At the scalar-relativistic CCSD(T) level, an isolated neutral Ca–In atom pair (vs. Ecm, classical scattering on the repulsive part of V(r), lowest state found) (remark: not checked against measurements) shows a transport cross-section σtr at E = 100 eV of 4.60 Å², a transport cross-section σtr at E = 300 eV of 2.68 Å², a transport cross-section σtr at E = 1000 eV of 1.40 Å² and a transport cross-section σtr at E = 3000 eV of 0.701 Å².

At the r²SCAN+rVV10 level, the reaction Hf-O + H2 → Hf-H + H-O of one molecule with one Hf-O bond in amorphous-phase HfO2 (at one 2.17 Å bond picked as typical, with the attacked Hf bonded to 7 O, and the leaving O to 4 Hf at angles of 101°, 106° and 130° to the bond, at the transition state) (remark: a learned potential made the glass; the attacked bond doesn't fully break) shows a Bader charge on the attacked Hf atom of 2.57 e, a partial charge (Bader) on the leaving O of -1.33 e, a net Bader charge on the reacting molecule's attacking H of -0.51 e and a transferred-H Bader charge of 0.61 e.

At the binary-encounter-Bethe (BEB) theory on Hartree-Fock orbitals with an ωB97M-V threshold level, gaseous SbMe2(NCO) (name: (isocyanato)dimethylantimony) (remark: not checked against measurements) shows a maximum total electron-impact ionization cross section of 13.8 Å² and a position of the maximum in the electron ionisation cross-section of 76 eV.

At the rev-vdW-DF2 level, AlH2Cp adsorbed on Al/Sc-terminated Al3Sc(111) (remark: some starts fell apart, so it may be short-lived) shows a shortest bond between an Al atom of the adsorbate and an Al atom of the surface of 2.57 angstrom, a shortest Al-Sc distance (adsorbate Al, surface Sc) of 2.85 angstrom, a shortest C-Sc distance (adsorbate C, surface Sc) of 2.81 angstrom, a shortest H-Al distance (adsorbate H, surface Al) of 1.82 angstrom, a shortest H-Sc distance (adsorbate H, surface Sc) of 2.16 angstrom and a r(Al–C) within the adsorbate of 2.06 angstrom.

According to LAK on r²SCAN geometries, an In atom (bonded to 5 O and 1 H; to 6 O without the defect; 1.84 Å from the defect) at an O vacancy holding two H (charge 0; as two H on metals; the missing O was bonded to 3 In; nearest metals In at 2.0 Å, In at 2.2 Å, In at 2.5 Å, Zn at 2.6 Å and In at 3.6 Å) in amorphous phase of In-Ga-Zn-O with 3:1:1 cation stoichiometry (remark: such values missed their lab check, which had only other elements; a learned potential made the glass) has a ¹¹⁵In quadrupolar coupling constant C_Q of 127 MHz.

According to PBEsol + non-self-consistent spin-orbit coupling on rescaled r²SCAN geometries, a freestanding 0.32-nm-thick (001)-oriented thin film of orthorhombic rhodium monosilicide (#62) (4 atomic layers thick, terminated on each side by Si 0.93 Å above the next Rh plane before relaxation, current in the [010] direction at 300 K) (remark: not checked against measurements; the relaxation wasn't fully converged; functionals differ widely on its moments) has a ballistic conductance per unit width at E − EF = -0.2 eV of 3.53 G₀/nm, a ballistic conductance per unit width at E − EF = -0.1 eV of 4.74 G₀/nm, a ballistic conductance per unit width at E − EF = +0.1 eV of 4.53 G₀/nm and a ballistic conductance per unit width at E − EF = +0.2 eV of 3.88 G₀/nm.

According to r²SCAN+rVV10, the reaction Hf* + 4 F* + SiBr4(g) → HfF3Br(g) + SiFBr3(g) at the added Hf atom (originally bonded to 6 F) on HfF4(100) with an extra HfF4 formula unit (surface area of 1.52 nm² per cell) (remark: this method missed its lab check on which materials etch) has an overall reaction energy per removed atom of 1.74 eV.

At the r²SCAN-D4//ωB97X-D3(BJ) level, the gas-phase abstraction Ir(EtCp)(cod) + H → Ir(cyclo[C(CH2CH2)CHCHCHCH])(cod) + H2 (cod: 1,5-cyclooctadiene) (remark: the same calculation in ωB97M-V missed its lab check on transition metals' reaction enthalpies) shows an enthalpy of reaction at 298 K of -26.4 kJ/mol.

According to optB88-vdW//rev-vdW-DF2, cyclo[C(CH2CH3)(SiH)CHCHCHCH] adsorbed on Si-terminated NiSi2(111) (remark: the same calculation in rev-vdW-DF2 missed its lab check) has a formation energy relative to CH4(g), SiH4(g) and H2(g) of 5.88 eV.

According to optB88-vdW//rev-vdW-DF2, SiF2N(CH3)2(ads) → N(CH3)2(ads) + SiF2(ads) on C54-phase TiSi2(111) with Si termination (remark: not checked against measurements) has a ΔrE for separately adsorbed species of 0.60 eV.

According to r²SCAN+rVV10, an N atom (in Cl4H2NSi2; bonded to 2 H and Si; donating an H bond to N) of the adsorbed product of the step N-Si(SiCl3)Cl2* + NH3 → N-Si(SiCl3)Cl(NH2)* + HCl (earlier: Si2Cl6 binds at N-H and loses Cl as HCl; SiCl3 = trichlorosilyl) on β-Si3N4(0001) with 6.0 NH2 and 6.0 NH per nm² (coverage 0.67 per nm²) (remark: the product may have lower forms) has a length of the shortest nitrogen–hydrogen bond of 1.01 angstrom, a length of the longest nitrogen–hydrogen bond of 1.02 angstrom, a bond length d(N-Si) of 1.69 angstrom, a H-bond distance between its own H and the accepting N atom of 2.05 angstrom and a z − z(top heavy atom of the adsorbate-free surface) of 2.0 angstrom.

According to GGA-PBEsol, the polar Pca2₁ phase of Hf0.5Zr0.5O2 with 6.25 cat.% Ca and compensating vacancies on 3.12% of O sites ((111) film, εxx = εyy = -2%, single SQS cell (Hf15Zr15Ca2O62)) (remark: not checked against measurements) has a mean static dielectric constant at fixed strain of 23.9, a through-thickness static dielectric constant at fixed strain of 25.8, a mean electronic dielectric constant of 5.18, a static dielectric constant along the long a axis at fixed strain of 20.4, a static dielectric tensor component ε22 at constant strain of 23.6 and an εc at fixed strain (static, polar axis) of 27.6.

According to ωB97M-V//ωB97X-D3(BJ), gaseous RuOBr2⁻ (doublet, anion of: dibromooxoruthenium) has a ΔEel(doublet → quartet) of 0.29 eV.

At the scalar-relativistic r²SCAN level, an isolated neutral Na–Au atom pair (lowest unrestricted SCF solution located) shows a number of excess majority-spin electrons at a distance of 0.6 Å of 2, a number of excess majority-spin electrons at a distance of 0.7 Å of 2, a number of excess majority-spin electrons at a distance of 0.8 Å of 2, a number of excess majority-spin electrons at a distance of 0.9 Å of 2, a number of excess majority-spin electrons at a distance of 1 Å of 2 and a number of excess majority-spin electrons at a distance of 1.1 Å of 2.

According to PBEsol (partly with r²SCAN force constants) + T-matrix, an Y-on-Ge substitution (Y(Ge)) in rutile germanium(IV) oxide (#136) (charge state -1) (remark: not checked against measurements; the defect's scattering is probably a little low; a weak resonance can come from the cell's size; rough, as an atom is too loosely held to be harmonic) has a phonon-scattering resonance frequency f_res of 0.77 THz.

According to transition-state theory on r²SCAN+rVV10, the reaction SiMe3Cl → SiMe3* + Cl* (SiMe3Cl = chlorotrimethylsilane) on amorphous Al2O3 surface with an OH density of 7.2 nm⁻² (surface cell area 1.11 nm², p = 10 Pa) (remark: this method missed its lab check on sticking probabilities; one patch of a glass that a learned potential made; the slab has a lower form; with estimated vibrations) has a log10 of the attempt frequency for reaction from the adsorbed state in s⁻¹ at 250 °C of 10.9 and a log10 of the first-order rate constant for reaction of the adsorbed species, in s⁻¹, at 250 °C of 0.3.

At the r²SCAN level, Bi_Ta in a-Ta2N (mean across local environments, one per site) (remark: not checked against measurements; a learned potential made the glass; only 1 site gave a value; sites were chosen for an easy hop of the host's atom) shows a vacancy-mediated migration barrier into an adjacent Ta vacancy of 1.07 eV.

At the PBEsol + Boltzmann transport with a constant relaxation time level, tetragonal ditantalum silicide (#140) (at the r2SCAN equilibrium geometry) (remark: the same calculation in r2SCAN missed its lab check on Hall coefficients for a constant mean free path) shows a weak-field ordinary Hall coefficient at 295 K with the magnetic field along the a axis of -3.73 ×10⁻¹⁰ m³/C, an ordinary part of the weak-field Hall coefficient at 295 K for H//c (RH < 0 if electron-like) of -10.6 ×10⁻¹⁰ m³/C and a directional mean of the ordinary Hall coefficient for ωcτ ≪ 1 at 295 K (RH < 0 for electrons) of -6.03 ×10⁻¹⁰ m³/C.

At the transition-state theory on HSE06-D3(BJ)//r²SCAN+rVV10 level, the reaction OH* + toluidine → C7H8N* + H2O (toluidine = p-toluidine) on amorphous SiO2 with 4.1 OH per nm² (1.45 nm² cell, gas at 10 Pa) (remark: r2SCAN+rVV10 missed its lab check on sticking probabilities; one patch of a glass that a learned potential made; the slab has a lower form) shows an Arrhenius parameter Ea for the rate constant from the adsorbed state at 250 °C of 1.67 eV, a log10 of the first-order rate constant for reaction of the adsorbed species, in s⁻¹, at 250 °C of -4.0, a log10(k_rev/s⁻¹) at 250 °C of 1.6 and a log10 of the probability of reaction per gas-surface collision at 250 °C of -11.2.

According to r²SCAN+rVV10//rev-vdW-DF2, SiH4(a) → SiH3(a) + H(a) on the Cu(111) facet (remark: the same calculation in rev-vdW-DF2 missed its lab check) has an activation energy (Ea) relative to the adsorbed reactant state of 0.01 eV and an apparent activation barrier, referenced to the gas-phase reactant of -0.63 eV.

At the optB88-vdW//r²SCAN+rVV10 level, (cyclopentadienyl)tris(dimethylamido)hafnium adsorbed on a full inhibitor layer of thiophene (bound by thiophene → C4H4S*; 2.5 per nm²) on clean Ru(0001) (A = 1.57 nm² per cell) (remark: not checked against measurements) shows an adsorption energy for molecular (undissociated) adsorption, negative if favourable of -1.11 eV.

According to r²SCAN on HSE06 geometries, a vacancy of Hf next to a vacancy of O in HfZrO4 (Pc) (polar orthorhombic phase, Hf and Zr in alternate (001) planes, charge -1, spin 1/2, on the O site with 2 Hf and 1 Zr at a mean 2.11 Å, about C1 symmetry, nucleus: Zr with 7 O at 2.04 to 2.29 Å, 2.1 Å from the atom with the most spin) (remark: this charge is never the stable one; the isotropic part lacks core polarization; in a test radical the isotropic part was over 25% off the all-electron value) has a Zr-91 spin-dipolar hyperfine constant A_dip (A∥ = A_iso + 2A_dip) of -0.39 MHz.

At the r²SCAN level, the Si-O pair (Si(Ga)–O(i)) in monoclinic indium gallium zinc oxide (#10) (row-ordered Ga/Zn, charge state -1, at the O site coordinated by 2 Ga (1.89–1.90 Å) and 2 Zn (1.99–2.34 Å)) (remark: such values missed their lab check) shows an initial-state O 1s core-level shift ΔEB with respect to the perfect crystal for the atom at 1.1 Å from the defect centre of -1.27 eV, an initial-state O 1s core-level shift ΔEB with respect to the perfect crystal for the atom at 1.3 Å from the defect centre of -1.63 eV, an initial-state O 1s core-level shift ΔEB with respect to the perfect crystal for the atom at 2.3 Å from the defect centre of 0.01 eV, an initial-state O 1s core-level shift ΔEB with respect to the perfect crystal for the atom at 2.4 Å from the defect centre of -0.75 eV, an initial-state O 1s core-level shift ΔEB with respect to the perfect crystal for the atom at 2.6 Å from the defect centre of -0.59 eV and an O 1s binding energy shift from the defect-free crystal in the initial-state approximation, for one atom 3.0 Å from the defect centre (lower value of 2 site types at this distance) of -0.87 eV.

At the r²SCAN+rVV10//rev-vdW-DF2 level, the elementary step CH3C* → CH3* + C* on HfN(100) with mixed Hf/N termination (remark: the same calculation in rev-vdW-DF2 missed its lab check; the program warned about an electronic state) shows an activation energy (Ea) relative to the adsorbed reactant state of 1.38 eV.

At the r²SCAN ΔSCF on r²SCAN+rVV10 geometries level, an O atom (bonded to C) of intact adsorbed CO on clean Si(100)-p(2×2) surface with asymmetric dimers (adsorbed at a surface density of 0.85 × 10¹⁴ per cm²) (remark: not checked against measurements; less sure, as electrons probably drifted into a level that the hole pulls down) shows an O 1s CLS vs. C-bonded O in gas-phase CO of -4.09 eV and an O 1s final-state shift (screening part only) vs. C-bonded O in CO(g) of -5.08 eV.

According to LAK + Boltzmann transport with a constant relaxation time, tetragonal ReGa3 (#136) (at the r2SCAN equilibrium geometry) (remark: the same calculation in r2SCAN missed its lab check on Hall coefficients for a constant mean free path) has a weak-field ordinary Hall coefficient at 295 K with the magnetic field along the a axis of 2.27 ×10⁻¹⁰ m³/C, an ordinary part of the weak-field Hall coefficient at 295 K for H//c (RH < 0 if electron-like) of -25.3 ×10⁻¹⁰ m³/C and a directional mean of the ordinary Hall coefficient for ωcτ ≪ 1 at 295 K (RH < 0 for electrons) of -6.91 ×10⁻¹⁰ m³/C.

At the r²SCAN+rVV10 level, Sb single atom + V_S(top) in free-standing 1H-MoS2 monolayer (remark: this method missed its lab check) shows an Eb at the lowest-energy site, relative to the free atom (positive = bound) of 3.21 eV, a transition-state energy relative to the isolated atom, for passage through the sheet of 4.57 eV, an energy of the Sb atom at its global minimum site, bulk Sb as reference of -0.42 eV, an E_f of the penetration transition state (μ_Sb = bulk Sb) of 7.36 eV, a relative energy of the deepest site (zero: adatom on pristine sheet) of -2.93 eV and a saddle-point energy for permeation through the sheet, relative to an adatom on the pristine sheet of 4.84 eV.

According to optB88-vdW//rev-vdW-DF2, loss of one Br atom from adsorbed SiBr2 to the surface, forming SiBr* and Br*, on Si-terminated NbSi2(10-12) (remark: not checked against measurements) has a ΔrE for separately adsorbed species of -0.92 eV.

According to ωB97X-D3(BJ), gaseous TaCl2 (name: tantalum dichloride) (remark: a ground state's spin is unsure) has a Hirshfeld charge on Ta of 0.37 e, a Hirshfeld charge on each Cl atom of -0.18 e, a Hirshfeld spin population on the Ta atom of 2.94 and an integrated spin density on each Cl atom (Hirshfeld partitioning) of 0.03.

According to RPBE//rev-vdW-DF2, the MoO(OH)I2* + H* → MoOI2* + H2O* step on the (110) surface of Mo (remark: this method puts whole depositions too far uphill) has a ΔrE for separately adsorbed species of 0.89 eV.

According to r²SCAN+rVV10//rev-vdW-DF2, the reaction acac* + NH3* → Hacac* + NH2* on Ir(111) (Hacac: acetylacetone (enol), acac: acetylacetonate) (remark: the same calculation in rev-vdW-DF2 missed its lab check) has an Ea relative to separately adsorbed reactants of 1.02 eV.

At the DD-RSH-CAM level, B on O's site in cubic Y2O3 (Ia-3) (remark: the host's gap may be too wide) shows a (4+/3+) transition level above the valence band of 4.32 eV, a (4+/3+) transition level below the conduction band of 2.76 eV, a (3+/2+) triple donor level above the valence band of 4.61 eV, a (3+/2+) triple donor level below the conduction band of 2.47 eV, a (2+/0) transition level above the valence band of 5.45 eV and a (2+/0) transition level below the conduction band of 1.63 eV.